{"formula": "In₃GaAl₄N₈", "sg": "Cm", "case": "Al_{In}× defect (site 3 of 3), simulation box of 32 atoms", "xc": "RS-DDH", "theoretical widest gap near the Fermi level [eV]": 2.978, "theoretical gap between filled and empty levels [eV]": 2.978}